With PBEsol+D3(BJ), we obtain for ordered Mg₀.₈Zn₀.₂In(100) (space group P-1, #2) (10.1 Å film) a density of electronic states g(E) within roughly 0.2 eV on either side of the Fermi level of 0.405 states/eV per atom. Calculations on La₄N₂SSe₂(010) (space group C2/m, #12) (6.0 Å film) with GGA-PBEsol yield a theoretical Eg of 0.00 eV. With MACE-MPA-0 (machine-learned potential), we obtain for Mn4Co3Ni (space group P4/mmm) a volume of 12.1 Å³ per atom. Calculations on BiCaKO₅Sr (space group Imm2, #44) with PBEsol+D3(BJ) (remark: doubtful: it includes the strain energy of another functional's geometry) yield a mixing energy relative to KSr₂BiO₅ and KCa₂BiO₅ in the Immm structure of 8.237 meV/atom. Calculations on AuGa₂IrLa(100) (space group P4/nmm, #129) (4.3 Å film) with vdW-DF-C09 (remark: doubtful: it includes the strain energy of another functional's geometry) yield a surface energy γ of 1.41 J/m^2. Calculations on Sr5CaZn4Ga2 (space group P3m1) with MACE-MPA-0 (machine-learned potential) yield a bulk modulus K of 27 GPa. Calculations on ordered Sn₀.₆Ge₀.₃Si₀.₁ (space group Cm, #8) with BLYP yield a density of electronic states g(E) within roughly 0.4 eV on either side of the Fermi level of 0.120 states/eV per atom. With r²SCAN, we obtain for a Bi dopant on a Sn site (BiSn) in Ca₄PSn (space group P4/mmm, #123) (1 in 4) an a of 5.059 Å, a lattice parameter c of 7.217 Å, a mean distance between the dopant and its 8 nearest neighbours of 3.240 Å and a change in average atomic volume of -0.221 %.